* bare (0001) surface of α-Al2O3, N atom (bonded to 2 C and Zr, and to Al of the surface; one of 2 alike) of intact adsorbed ZrCp(NMe2)3, adsorbed at an areal density of 0.73/nm²: r2SCAN ΔSCF on r2SCAN+rVV10 geometries (remark: its lab check passed, but had no case like this; partly dissociated, with a bond stretched by over 18%; at best metastable, as a reacted form is lower) core-level N 1s binding energy (from the vacuum level of the adsorbate-free surface, calibrated to one measured line) 403.27 eV
* interstitial H in non-crystalline Ga-Zn oxide of metal ratio Ga:Zn = 2:1, sample average: HSE06 (relaxed in HSE06) + transition-state theory with r2SCAN prefactors (remark: a learned potential made the glass; the activation energy is too high, to judge by measurements) log10 of the defect's diffusivity in cm²/s (charge +1, at 100 °C) -17.9, log10 of the defect's diffusivity in cm²/s (charge +1, at 200 °C) -14.4, log10 of the defect's diffusivity in cm²/s (charge +1, at 300 °C) -12.1, log10 of the defect's diffusivity in cm²/s (charge +1, at 400 °C) -10.6
* surface decomposition of CH2CH* to CH2C* + H* on the Si termination of NbSi2(10-12): harmonic transition-state theory on RPBE//rev-vdW-DF2 (remark: the barrier may be far too high, as the path may not begin at the reactant's lowest pose) log10 of the forward rate constant in s⁻¹ (200 °C) 4.2, log10 of the forward rate constant in s⁻¹ (300 °C) 5.7, log10 of the forward rate constant in s⁻¹ (400 °C) 6.9, log10 of the backward rate constant in s⁻¹ (300 °C, per site at unit coverages) 5.9
* near-interfacial V_O defect with one H atom added, a-SiO2 on a-InGaZnO4, model #2, 0.5 Å into the a-InGaZnO4 from interface 1: TASK (remark: one site in one model; the passivant doesn't stay bonded at the defect; includes a wider rearrangement of the stack; the same calculation in HSE06 missed its lab check) transition level above valence band of amorphous InGaZnO4 (+3/+1) 1.34 eV
* Al7GaN8 [Cm, No. 8], Ti interstitial, ordered alloy: DFT (r2SCAN) distance from the Ti atom to its nearest neighbour, N (charge +4) 1.81 Å, distance from the Ti atom to its nearest neighbour, N (charge +3) 1.84 Å, distance from the Ti atom to its nearest neighbour, N (charge +2) 2.02 Å, distance from the Ti atom to its nearest neighbour, Ga (charge 0) 2.22 Å, distance from the Ti atom to its nearest neighbour, N (charge -1) 2.03 Å, distance from the Ti atom to its nearest neighbour, Ga (charge -2) 2.04 Å
* α-quartz O2Si [P3221, No. 154], P substitutional on Si adjacent to the H interstitial, charge -1, spin 1/2, about C1 symmetry, nucleus: Si with 4 O at 1.59 to 1.63 Å, 2.96 Å from the atom with the most spin: hybrid DFT (HSE06) (remark: this charge is never the stable one; the isotropic part lacks core polarization) isotropic ²⁹Si hyperfine coupling a 6.29 MHz, axial ²⁹Si hyperfine coupling b (A∥ = a + 2b) -0.49 MHz
* monoclinic HfO2 [P21/c], Ca on Hf's site, net spin 1 μB at charge -1 and 0 μB at charge -2: DFT (r2SCAN) (remark: one charge is never the lowest (negative U); this method missed its lab check) transition level above valence band (-1/-2) 0.28 eV, transition level below conduction band (-1/-2) 4.31 eV
* Hf3Si2 [P4/mbm, No. 127], r2SCAN-optimized geometry: r2SCAN + Boltzmann transport with a constant mean free path (remark: this method missed its lab check) apparent carrier density from the size of the mean Hall coefficient at 295 K 4.48 ×10²² cm⁻³, Hall mobility at 295 K per nm of mean free path 0.945 cm²/(V s)